DFT results

CHGNet 0.3.0 (machine-learned potential) gives tetragonal Co2Ru2TiHfSc2 (P4mm, tetragonal) (+3.38% shear strain between [001] and [110]) an energy relative to the unstrained cell of 0.866 meV/atom and a shear stress of 0.557 GPa. HSE12s gives orthorhombic InAlZr4 (Pmma, orthorhombic) a density of states within about 0.4 eV of the Fermi level of 0.797 states/eV per atom. PET-OMat-S (machine-learned potential) gives tetragonal CuIrO4 (I41md, tetragonal) (remark: without LO-TO splitting) a highest zone-center phonon frequency of 721 cm⁻¹. TPSS predicts that orthorhombic NiPdFeMn (Pmmm, orthorhombic) (at 3 GPa) has a density of states within about 0.4 eV of the Fermi level of 0.812 states/eV per atom and a largest spin moment on one atom of 3.277 μB.